Simulation summary

Calculations on L10 VRh with DFT-LDA yield a DOS near EF (about ±0.2 eV) of 1.057 states/eV per atom and a mean carrier speed at the Fermi energy of 4.576 10⁵ m/s.